Compound, Case, Method, Remark, Result
α-cristobalite SiO2(101) slab bearing 4.9 single silanols (≡Si-OH) per square nanometer of surface, "band of the symmetric Si-H stretch of SiH2 bonded to I and O (one mode per cell) at the reacting site after the step O-H* + SiH2I2 → O-SiH2I* + HI, supercell cross-section 1.6 nm²", rev-vdW-DF2, such values missed their lab check in r2SCAN+rVV10; the product may have lower forms, harmonic vibrational frequency 2191 1/cm
clean 2×1-reconstructed Si(001) surface, "band of the torsion of SiH2 bonded to Si (mixed with the rock of SiH2 bonded to Ge and Si; Ge-Si stretch of SiH2 bonded to Ge and Si; the higher in wavenumber of 2 such; one mode per cell) at the reacting site after the step Si2H6(g) → Si2H5* + H* (at the two atoms of one dimer (bare Si and bare Ge)), supercell cross-section 2.4 nm²", r2SCAN+rVV10, the product may have lower forms, harmonic vibrational frequency 358 1/cm; harmonic vibrational frequency upon H-to-D isotopic substitution 258 1/cm
monoclinic hafnium oxide, "silicon–zirconium defect pair (Si_Hf–Zr_Hf), charge 0, C1 symmetry, local vibrational mode: the highest of 2, mainly a stretch of O-Si", PBEsol at r2SCAN's lattice, "its lab check passed, but had no case like this; the structure may be metastable in r2SCAN", harmonic frequency 905 1/cm
clean β-Si3N4(0001) surface, "band of the antisymmetric deformation of CH3 bonded to N (the lower in wavenumber of 2 such; one mode per cell) at the reacting site after the step Hf(NEtMe)4 → Hf(NEtMe)3* + NEtMe*, supercell cross-section 1.5 nm²", rev-vdW-DF2, such values missed their lab check in r2SCAN+rVV10; the product may have lower forms, harmonic vibrational frequency 1362 1/cm